Simulation summary

With r2SCAN+rVV10 shifted to the HSE06 gap, we obtain for C7H7IN2O3 in P-1 a 589 nm refractive index along an indicatrix axis inclined at 35° to a of 1.59, a refractive index for 589 nm light polarised at an angle of 39° to the b-axis of 2.06 and a refractive index at 56° from [001] at a wavelength of 589 nm of 3.09.
With HSE, we obtain for As1 Cd1 Cl6 Tl1 in P312 a calculated E_g of 3.64 eV.